Computed values

Compound & Space group & Method & Remark & ΔE vs. competing phases [meV atom⁻¹] \\
\hline
Sr2SnBi2 & Immm & r²SCAN+rVV10 & with spin-orbit coupling & 44 \\